DFT results

NaLaTi2O6 (Imm2) | r2SCAN (remark: doubtful) | m_e*: 0.81 m_e